Simulation summary

Zn<sub>3</sub>HgCd<sub>2</sub>S<sub>6</sub> (#156), neutral vacancy on the Cd sublattice (site 1 of 2), 36-atom host supercell; r²SCAN; mean outward relaxation of the nearest neighbours around the defect: -0.169 Å; largest atomic shift in the host crystal: 0.229 Å
Zr4CoPd (P4/mcc), (101) surface, 6.2 Å film; r2SCAN+rVV10; vacuum work function: 3.67 eV
CuYS<sub>2</sub>(100) surface (#62), thickness t = 19.9 Å; HSE; calculated minimum direct band gap: 2.820 eV
AuSr<sub>2</sub>N (#160); r²SCAN; lattice parameter along the a axis: 3.871 Å; unit-cell edge length c: 22.43 Å; theoretical density: 6.611 g/cm³; mean nearest-neighbour (NN) spacing: 2.775 Å; minimum distance between any two atoms: 2.611 Å